Simulation summary

Compound	Space group	Case	measured	Method	Remark	Result
Ca3YO4	I4/mmm	-	-	r²SCAN, for the best-conducting or the mean polarisation	-	ħω_p of the lowest plasmon (most conductive polarisation or polarisation average) 2.28 eV
Zr3Si4Se	Pmmn	spin-orbit: if heavy	-	phonons alone in r²SCAN, at 300 K	-	phonon-limited electrical resistivity at 300 K (r2SCAN, including any spin-orbit correction) 38.10 μΩ·cm; r2SCAN electron mean free path at 300 K, including any spin-orbit correction 8.5 nm
YZn5	P6/mmm	-	-	r²SCAN	-	D_calc 6.95 g cm⁻³; formation energy with respect to competing phases -5 meV per atom; cohesive energy of the solid 2.25 eV per atom; N(E_F) 0.29 per eV per atom
ZnGa4Se5	P-3m1	gap: HSE06, wavelength: 589, thickness: 500	-	r²SCAN with spin-orbit coupling, by independent particles and with the shift to HSE06's gap, at long wavelengths	-	index of refraction n(λ → ∞) at the independent-particle level with spin-orbit effects 2.59; static-limit birefringence Δn(0) at the independent-particle level (SOC included) 0.071
SrLaZrTaO4N2	P21	gap: HSE06, wavelength: 775, thickness: 500	-	r²SCAN with independent particles and HSE06's gap, at 775 nm	-	real part of the refractive index at 775 nm (provided the direct gap exceeds the photon energy) 2.40; Δn at 775 nm (for hν < direct E_g) 0.060
OsO2	Pbcn	-	-	r²SCAN	-	bulk modulus 279 GPa
SiC	Pnma	(010) facet	SiC (hexagonal, P63mc): mean surface energy 3 J/m²	r²SCAN	-	surface formation energy 2.57 J/m2
Cs2YAlO4	Pca2_1	-	-	r²SCAN	-	ΔH_f -2.79 eV per atom
Mg2NiCu3	R-3m	-	-	r²SCAN	-	net spin moment 0.00 μB per atom
ErWB4	Pbam	temperature: 300	-	HSE06	-	lattice contribution to the thermal conductivity at 300 K, maximum over all directions (Boltzmann transport, HSE06) 46.31 W/mK; κ_L,avg (300 K, isotopically pure, BTE, HSE06) 44.53 W/mK; fraction of the scattering of heat-carrying phonons arising from four-phonon (4ph) processes in an HSE06 Boltzmann transport calculation at 300 K 2.3 %; κ-weighted median phonon MFP (HSE06, BTE, 300 K) 271.6 nm; κ_L along a at 300 K (HSE06, BTE) 40.09 W/mK; bb component of the lattice thermal conductivity tensor at 300 K (BTE with HSE06 force constants) 34.62 W/mK
Ga16W2O24Se3S	Pm	-	-	HSE06+D3	-	calculated lowest direct bandgap 2.13 eV; D_calc 6.68 g cm⁻³
Rb2HgZn2GeTe6	C2/c	(11-2) facet	-	r²SCAN+rVV10	-	surface formation energy 0.31 J/m2
Ir2Te5	P1	gap: HSE06, wavelength: 365, period: 100, width: 30, height: 150	-	Meep, on r²SCAN+rVV10	-	wire-grid polarizer extinction ratio at 365 nm 43.7 dB; wire-grid polarizer transmittance at 365 nm 62 %
ZnInNS	Pmn2_1	-	-	HSE06	-	calculated band gap 1.48 eV
CaAl2Se4	Cccm	-	-	r²SCAN+rVV10	-	ΔH_f -1.40 eV per atom
YBiO2Se	Cmcm	(130) facet	-	r²SCAN	-	surface formation energy 0.74 J/m2
Cd4InGaAs2S4	Cm	-	-	HSE06	-	calculated lowest direct bandgap 1.18 eV; bandgap calculated with spin–orbit coupling (SOC) 1.15 eV
Mn3FeO4	C2/m	-	-	r²SCAN+U	-	bulk modulus 161 GPa
Ca2SnSiO4IBr	P-1	-	-	r²SCAN+rVV10	-	bulk modulus 34 GPa
Rb5SnP3	P2_1/c	temperature: 300	-	r²SCAN+rVV10	-	r2SCAN BTE lattice thermal conductivity along c at 300 K 0.39 W/mK
LaGdAl2O6	R32	(10-14) facet	-	r²SCAN	-	ionisation energy 6.52 eV
Zr2BeSiTe	P-6m2	-	-	r²SCAN	-	formation energy with respect to competing phases -41 meV per atom; N(E_F) 0.24 per eV per atom
Ag2Ge2Sb2Se5S	Pc	-	-	MPB, on r²SCAN with the gap of HSE06	-	smallest distance between the centers of two waveguides for 1550 nm light 865 nm
Ru4Os5Ga3Al3Si9	P-1	-	-	PBEsol	-	calculated band gap 0.30 eV
Mg2AgB2	R-3m	-	-	r²SCAN+rVV10	-	bulk modulus 101 GPa
Mg2CdN2	I4/mmm	-	-	r²SCAN	-	modulus of elasticity in shear 28 GPa; Young's modulus 76 GPa
InHfTaO6	P4_2nm	-	-	DD-r²SCANH with spin-orbit coupling	-	DD-r2SCANH minimum direct gap minus fundamental gap 0.00 eV
Sr3Fe2O5Cl2	I4/mmm	-	-	r²SCAN+U	-	ΔH_f -2.56 eV per atom
AgVO3	Pm	-	-	r²SCAN+U	-	clamped-ion dielectric permittivity ε(∞) 5.65; frequency of the lowest-lying optical mode 59 cm-1; max. Gamma-point phonon frequency (incl. LO/TO splitting) 922 cm-1; maximum principal refractive index n_max 2.45; max. principal BEC of V 6.40 e
Li2Cu7V3Te12	Cmm2	(201) facet	-	r²SCAN	may be polar	surface formation energy 0.33 J/m2
wurtzite BP	-	-	-	G0W0@r²SCAN, with spin-orbit coupling where it matters, averaged at 300 K, over all directions	-	average hole effective mass (G0W0) 0.46 m₀
NaAu	Fm-3m	(100) facet	-	r²SCAN	perhaps lowered by a distortion	surface formation energy 0.23 J/m2